Computed values

Within HSE06, the N-Ti pair (N_O–Ti_Hf) in monoclinic hafnia (ground-state structure at each charge state q) (remark: the supercell may bias an open shell's anisotropy; its two charges lie on unlike sites or axes; not checked against measurements) is found to have a defect level E(+2/-1) − Ev, hydrostatic strain with ΔV/V₀ = -1.5% of 1.917 eV, a defect level E(+2/-1) − Ev, hydrostatic strain with ΔV/V₀ = +1.5% of 1.925 eV, an ε(+2/-1) − E_VBM at -2% biaxial (001) strain of 1.984 eV, an ε(+2/-1) − E_VBM at +2% biaxial (001) strain of 1.912 eV, an ε(+2/-1) − E_VBM under [100] uniaxial stress at -1% strain of 1.940 eV and an ε(+2/-1) − E_VBM under [100] uniaxial stress at +1% strain of 1.893 eV. Within HISS, regular Si-O bond near the a-ZrO₂/a-SiO₂ interface (1.4 Å into the amorphous SiO2 from interface 1, total charge 0, reaction: Si-O + H2 → Si-H + H-O) (remark: one path at one site in one model; not checked against measurements) is found to have a ΔEIS vs. neutral site + H₂(g) of 0.06 eV and an ETS − E(site⁰) − E(H₂, gas) of 4.23 eV. Experimentally, Ag (Fm-3m) has a work function of 4.64 eV. Within RPBE on rescaled PBEsol geometries, the (775) facet of elemental silver (space group Fm-3m) (vicinal to (111), no surface reconstruction) (remark: not checked against measurements) is found to have a vacuum work function of 4.11 eV. Within HSE06, V_O defect in the interface region of a-Al₂O₃ on a-SiO₂ (within a-Al₂O₃, 1.2 Å beyond interface 2, first shell of 2 Al) (remark: one site in one model; this method missed its lab check) is found to have an isotropic Al-27 hyperfine coupling constant of the atom with the largest spin density, charge state +1 of 458.5 MHz. Bis(ethylcyclopentadienyl)ruthenium adsorbed on a full inhibitor layer of aniline (bound by aniline + OH* → C6H6N* + H2O; 4.5 per nm²) on a-Al₂O₃ with an OH site density of 7.2 sites/nm² (1.11 nm² supercell) was studied in optB88-vdW//r2SCAN+rVV10 (remark: not checked against measurements; one patch of a glass that a learned potential made; the slab has a lower form), where its molecular adsorption energy (negative if bound) equals -0.88 eV. The band of the bend of NH bonded to two Si (the higher in wavenumber of 2 such; one mode per cell) at the reacting site after the step N-H* + SiMe3(NMe2) → N-SiMe3* + HNMe2 on silicon (100)-(2×1) surface with one NH₂ group and one hydrogen atom per dimer and the groups lined up on one side of the row (cell area 1.2 nm²) was studied in rev-vdW-DF2 (remark: the product may have lower forms), where its harmonic frequency equals 1216 cm-1. Within r2SCAN with half a core hole, an O atom (neighbours Zn at 1.83 Å (which has 3 O), Ga at 1.88 Å (4 O), In at 2.08 Å (4 O); 3.21 Å from the defect) at an O vacancy (charge +2; the missing O was bonded to 2 In and 1 Zn; nearest metals Zn at 2.4 Å, Zn at 2.8 Å, In at 2.9 Å, Ga at 3.9 Å and Zn at 4.0 Å) in amorphous InGaZnO₄ with a low mass density of 4.75 g cm⁻³ (remark: such values missed their lab check; a learned potential made the glass; includes a lasting rearrangement of the glass) is found to have an O K-edge XANES onset shift (same atom, with defect minus without) of -0.26 eV and an O K-edge XANES centroid shift (same atom, with defect minus without) of 0.04 eV. Within r2SCAN + defect scattering theory, a Cl-on-Pt substitution in cubic PtAl2 (space group Fm-3m) (remark: not checked against measurements) is found to have a specific residual resistivity (dilute limit) of 14.1 μΩ cm per at.%.